When a neutral vacancy on the Sr sublattice in RaSrBr$_{4}$ (R$\bar{3}$m) (24-atom cell) is calculated with DFT-PBEsol (remark: doubtful: the moment doesn't fit the electron count, so bands are partly filled on this k-mesh), the net spin moment of the cell is 1.749 μB and the largest spin moment on one atom is 0.130 μB.